Crystal & System & Functional & Remark & Result \\
\hline
the reaction Mo((CH3)3CNH)(NH2)* → Mo((CH3)3CN)(NH2)* + H* on Mo/N-terminated β-Mo2N(001) & - & harmonic transition-state theory on r²SCAN+rVV10//rev-vdW-DF2 & the same calculation in rev-vdW-DF2 missed its lab check on barriers; the program warned about an electronic state; the barrier may be too low, as DFT didn't follow the whole path & log10 of the forward rate coefficient in s⁻¹ at 200 °C 4.9; log10 of the forward rate coefficient in s⁻¹ at 300 °C 6.4; log10 of the forward rate coefficient in s⁻¹ at 400 °C 7.5; log10 of the reverse reaction rate per site in s⁻¹ at unit coverages and 300 °C -0.2 \\
reaction TiCpCl3* + Si* → TiCpCl2* + SiCl* on Si-terminated C54-TiSi2(111) & - & harmonic transition-state theory on r²SCAN+rVV10//rev-vdW-DF2 & the same calculation in rev-vdW-DF2 missed its lab check on barriers; the surface itself rearranges; the barrier may be too low, as DFT didn't follow the whole path; DFT didn't follow the whole path; the saddle is mainly another motion than the bond's breaking & base-10 logarithm of the per-site forward rate constant in s⁻¹ at 200 °C and unit coverages 7.0; base-10 logarithm of the per-site forward rate constant in s⁻¹ at 300 °C and unit coverages 7.7; base-10 logarithm of the per-site forward rate constant in s⁻¹ at 400 °C and unit coverages 8.3; log10 of the reverse reaction rate per site in s⁻¹ at unit coverages and 300 °C 5.7 \\
acac ligand loss from Al(acac)* to give Al* + acac* on Mo(111) & acac: acetylacetonate & harmonic transition-state theory on rev-vdW-DF2 & this method missed its lab check on barriers; DFT didn't follow the whole path & log10 of the forward rate coefficient in s⁻¹ at 200 °C 3.9; log10 of the forward rate coefficient in s⁻¹ at 300 °C 5.5; log10 of the forward rate coefficient in s⁻¹ at 400 °C 6.7; log10 of the reverse reaction rate per site in s⁻¹ at unit coverages and 300 °C 4.4 \\
the reaction MoOI* → MoI* + O* on Si-terminated tetragonal MoSi2(112) & - & harmonic transition-state theory on RPBE//rev-vdW-DF2 & - & log10 of the forward rate coefficient in s⁻¹ at 200 °C 1.6; log10 of the forward rate coefficient in s⁻¹ at 300 °C 3.5; log10 of the forward rate coefficient in s⁻¹ at 400 °C 4.9; log10 of the reverse reaction rate per site in s⁻¹ at unit coverages and 300 °C 3.5 \\
HCl* dissociation to Cl* and H* on the Al/Rh-terminated RhAl(110) surface & - & harmonic transition-state theory on rev-vdW-DF2 & this method missed its lab check on barriers & log10 of the forward rate coefficient in s⁻¹ at 200 °C 12.1; log10 of the forward rate coefficient in s⁻¹ at 300 °C 12.1; log10 of the forward rate coefficient in s⁻¹ at 400 °C 12.1; log10 of the reverse reaction rate per site in s⁻¹ at unit coverages and 300 °C 0.3; log₁₀ of the surface reaction probability per collision from the gas phase at 300 °C -0.1 \\
elementary step SiH$_{2}$I* + * → SiH$_{2}$* + I* on Mo$_{3}$Si(110) with Si termination & - & harmonic transition-state theory on rev-vdW-DF2 & this method missed its lab check on barriers & log10 of the forward rate coefficient in s⁻¹ at 200 °C 10.8; log10 of the forward rate coefficient in s⁻¹ at 300 °C 11.1; log10 of the forward rate coefficient in s⁻¹ at 400 °C 11.4; log10 of the reverse reaction rate per site in s⁻¹ at unit coverages and 300 °C 7.6 \\
Cl atom transfer from adsorbed WOCl$_{4}$ to the Si-terminated (112) surface of tetragonal WSi$_{2}$, leaving WOCl$_{3}$* & - & harmonic transition-state theory on r²SCAN+rVV10//rev-vdW-DF2 & the same calculation in rev-vdW-DF2 missed its lab check on barriers; the barrier may be too low, as DFT didn't follow the whole path; the saddle is mainly another motion than the bond's breaking & log10 of the forward rate coefficient in s⁻¹ at 200 °C 9.7; log10 of the forward rate coefficient in s⁻¹ at 300 °C 10.2; log10 of the forward rate coefficient in s⁻¹ at 400 °C 10.5; log₁₀ of the surface reaction probability per collision from the gas phase at 300 °C 0.0 \\
reaction Ni(iPr-amd)* → Ni(CH3CH(CH2)NC(CH3)NCH(CH3)CH3)* + H* on Al/Ni-terminated NiAl(110) & iPr-amd: N,N'-diisopropylacetamidinate & harmonic transition-state theory on RPBE//rev-vdW-DF2 & the barrier may be too low, as DFT didn't follow the whole path & log10 of the forward rate coefficient in s⁻¹ at 200 °C 4.8; log10 of the forward rate coefficient in s⁻¹ at 300 °C 6.1; log10 of the forward rate coefficient in s⁻¹ at 400 °C 7.1; log10 of the reverse reaction rate per site in s⁻¹ at unit coverages and 300 °C 13.1 \\
the reaction RuOF4* + Si* → RuOF3* + SiF* on Ru(0001) & - & harmonic transition-state theory on rev-vdW-DF2 & this method missed its lab check on barriers & base-10 logarithm of the per-site forward rate constant in s⁻¹ at 200 °C and unit coverages 9.0; base-10 logarithm of the per-site forward rate constant in s⁻¹ at 300 °C and unit coverages 9.8; base-10 logarithm of the per-site forward rate constant in s⁻¹ at 400 °C and unit coverages 10.3; log10 of the reverse reaction rate per site in s⁻¹ at unit coverages and 300 °C -5.7 \\
surface reaction CHNH_ads → HCN_ads + H_ads on NiSi(010) terminated by both Ni and Si atoms (axis convention b < a < c) & - & harmonic transition-state theory on RPBE//rev-vdW-DF2 & - & log10 of the forward rate coefficient in s⁻¹ at 200 °C 1.5; log10 of the forward rate coefficient in s⁻¹ at 300 °C 3.5; log10 of the forward rate coefficient in s⁻¹ at 400 °C 4.9; log10 of the reverse reaction rate per site in s⁻¹ at unit coverages and 300 °C 4.2 \\
SiClI$_{2}$_ad → SiI$_{2}$_ad + Cl_ad on δ-Ni$_{2}$Si (100) (Ni-terminated, axes b < a < c) & - & harmonic transition-state theory on r²SCAN+rVV10//rev-vdW-DF2 & the same calculation in rev-vdW-DF2 missed its lab check on barriers; a bond is so stretched that an adsorbate may be little more than its pieces; the barrier may be far too high, as the path may not begin at the reactant's lowest pose & log10 of the forward rate coefficient in s⁻¹ at 200 °C 6.0; log10 of the forward rate coefficient in s⁻¹ at 300 °C 7.2; log10 of the forward rate coefficient in s⁻¹ at 400 °C 8.0; log10 of the reverse reaction rate per site in s⁻¹ at unit coverages and 300 °C 5.5 \\
reaction AlH(CH3)2* → Al(CH3)2* + H* on Al-terminated θ-CuAl2(001) precovered with 6.8 CH3 per nm² & surface cell area 1.46 nm² & harmonic transition-state theory on optB88-vdW//rev-vdW-DF2 & the same calculation in rev-vdW-DF2 missed its lab check on clean surfaces' barriers; the surface itself rearranges; the layer rearranges into a higher form than its reference, and a lower one may exist; the barrier may be too high, as the path starts above the reactants' lowest state & log10 of the forward rate coefficient in s⁻¹ at 200 °C 6.2; log10 of the forward rate coefficient in s⁻¹ at 300 °C 7.4; log10 of the forward rate coefficient in s⁻¹ at 400 °C 8.2; log10 of the reverse reaction rate per site in s⁻¹ at unit coverages and 300 °C 9.5 \\
reaction Al(CH3CH(CH2)CH3)2(CH3CH(CH3)O)* → Al(CH3CH(CH2)CH3)(CH3CH(CH3)O)* + CH3CH(CH2)CH3* on Al-terminated γ-TiAl(110) & - & harmonic transition-state theory on rev-vdW-DF2 & this method missed its lab check on barriers & log10 of the forward rate coefficient in s⁻¹ at 200 °C 11.7; log10 of the forward rate coefficient in s⁻¹ at 300 °C 11.9; log10 of the forward rate coefficient in s⁻¹ at 400 °C 12.0; log10 of the reverse reaction rate per site in s⁻¹ at unit coverages and 300 °C 9.5; log₁₀ of the surface reaction probability per collision from the gas phase at 300 °C 0.0 \\
*CH$_{3}$C(O)CHCCH$_{2}$ → *CH$_{3}$C(O)CHCCH + *H on the Al/Ir-terminated IrAl(110) facet & - & harmonic transition-state theory on RPBE//rev-vdW-DF2 & - & log10 of the forward rate coefficient in s⁻¹ at 200 °C 7.1; log10 of the forward rate coefficient in s⁻¹ at 300 °C 8.1; log10 of the forward rate coefficient in s⁻¹ at 400 °C 8.8; log10 of the reverse reaction rate per site in s⁻¹ at unit coverages and 300 °C 4.9; log₁₀ of the surface reaction probability per collision from the gas phase at 300 °C 0.0 \\
RuO$_{3}$(OH)_ads → RuO$_{4}$_ads + H_ads step on the Ru/Si-terminated surface of CsCl-type RuSi(110) & - & harmonic transition-state theory on r²SCAN+rVV10//rev-vdW-DF2 & the same calculation in rev-vdW-DF2 missed its lab check on barriers & log10 of the forward rate coefficient in s⁻¹ at 200 °C 1.1; log10 of the forward rate coefficient in s⁻¹ at 300 °C 3.2; log10 of the forward rate coefficient in s⁻¹ at 400 °C 4.6; log10 of the reverse reaction rate per site in s⁻¹ at unit coverages and 300 °C 5.9 \\
CH$_{2}$CO(ads) → CH$_{2}$C(ads) + O(ads) on the W(110) surface & - & harmonic transition-state theory on r²SCAN+rVV10//rev-vdW-DF2 & the same calculation in rev-vdW-DF2 missed its lab check on barriers & log10 of the forward rate coefficient in s⁻¹ at 200 °C 9.9; log10 of the forward rate coefficient in s⁻¹ at 300 °C 10.5; log10 of the forward rate coefficient in s⁻¹ at 400 °C 11.0; log10 of the reverse reaction rate per site in s⁻¹ at unit coverages and 300 °C -6.5; log₁₀ of the surface reaction probability per collision from the gas phase at 300 °C 0.0 \\
the reaction CH3N(CH)CHCH(O)N(CH3)CH3* → CH3N(C)CHCH(O)N(CH3)CH3* + H* on Co(0001) & - & harmonic transition-state theory on r²SCAN+rVV10//rev-vdW-DF2 & the same calculation in rev-vdW-DF2 missed its lab check on barriers & log10 of the forward rate coefficient in s⁻¹ at 200 °C 7.7; log10 of the forward rate coefficient in s⁻¹ at 300 °C 8.7; log10 of the forward rate coefficient in s⁻¹ at 400 °C 9.4; log10 of the reverse reaction rate per site in s⁻¹ at unit coverages and 300 °C 7.5 \\
conversion of adsorbed CoCl$_{2}$ and adsorbed SiCl$_{3}$ into adsorbed CoCl and adsorbed SiCl$_{4}$ on Co/Si-terminated CoSi(100) & - & harmonic transition-state theory on RPBE//rev-vdW-DF2 & - & base-10 logarithm of the per-site forward rate constant in s⁻¹ at 200 °C and unit coverages -1.0; base-10 logarithm of the per-site forward rate constant in s⁻¹ at 300 °C and unit coverages 1.4; base-10 logarithm of the per-site forward rate constant in s⁻¹ at 400 °C and unit coverages 3.1 \\
reaction RhCp(CO)2* → Rh(CO)2* + (Cp)* on Rh(111) precovered with 10.2 O per nm² & surface cell area 1.57 nm² & harmonic transition-state theory on optB88-vdW//rev-vdW-DF2 & the same calculation in rev-vdW-DF2 missed its lab check on clean surfaces' barriers; the barrier may be far too high, as the path may not begin at the reactant's lowest pose; DFT didn't follow the whole path; may be too fast, as any rise to the separated fragments isn't counted & log10 of the forward rate coefficient in s⁻¹ at 200 °C -15.8; log10 of the forward rate coefficient in s⁻¹ at 300 °C -10.8; log10 of the forward rate coefficient in s⁻¹ at 400 °C -7.4; log10 of the reactive sticking coefficient at 300 °C, neglecting site blocking by the layer -10.1 \\
conversion of H$_{2}$O* + O* into 2 OH* on the Ir(111) slab & - & harmonic transition-state theory on rev-vdW-DF2 & this method missed its lab check on barriers & base-10 logarithm of the per-site forward rate constant in s⁻¹ at 200 °C and unit coverages 6.8; base-10 logarithm of the per-site forward rate constant in s⁻¹ at 300 °C and unit coverages 7.7; base-10 logarithm of the per-site forward rate constant in s⁻¹ at 400 °C and unit coverages 8.4 \\
the reaction BO* → B* + O* on Al-terminated Al3Ti(110) & - & harmonic transition-state theory on r²SCAN+rVV10//rev-vdW-DF2 & the same calculation in rev-vdW-DF2 missed its lab check on barriers & log10 of the forward rate coefficient in s⁻¹ at 200 °C -1.9; log10 of the forward rate coefficient in s⁻¹ at 300 °C 0.7; log10 of the forward rate coefficient in s⁻¹ at 400 °C 2.5 \\
the reaction Ta(CH3O)2N* → Ta(CH3O)N* + CH3O* on N-terminated ε-TaN(10-11) & - & harmonic transition-state theory on optB88-vdW//rev-vdW-DF2 & the same calculation in rev-vdW-DF2 missed its lab check on barriers; an earlier saddle may be higher & log10 of the forward rate coefficient in s⁻¹ at 200 °C 3.4; log10 of the forward rate coefficient in s⁻¹ at 300 °C 5.2; log10 of the forward rate coefficient in s⁻¹ at 400 °C 6.4; log10 of the reverse reaction rate per site in s⁻¹ at unit coverages and 300 °C 6.3 \\
C$_{2}$H$_{5}$* fragmentation step giving CH$_{3}$* + CH$_{2}$* on a HfN(100) slab with an Hf/N mixed termination & - & harmonic transition-state theory on optB88-vdW//rev-vdW-DF2 & the same calculation in rev-vdW-DF2 missed its lab check on barriers; the program warned about an electronic state & log10 of the forward rate coefficient in s⁻¹ at 200 °C -5.4; log10 of the forward rate coefficient in s⁻¹ at 300 °C -2.1; log10 of the forward rate coefficient in s⁻¹ at 400 °C 0.1; log10 of the reverse reaction rate per site in s⁻¹ at unit coverages and 300 °C -1.3 \\
the reaction PtCl2(CO)2* → PtCl2(CO)* + CO* on Si-terminated PtSi(011) (axes b < a < c) & - & harmonic transition-state theory on optB88-vdW//rev-vdW-DF2 & the same calculation in rev-vdW-DF2 missed its lab check on barriers; a pose with a barely broken bond is lower; it probably has a faster way to split; only an estimate, as no saddle converged & log10 of the forward rate coefficient in s⁻¹ at 200 °C 11.9; log10 of the forward rate coefficient in s⁻¹ at 300 °C 12.1; log10 of the forward rate coefficient in s⁻¹ at 400 °C 12.2 \\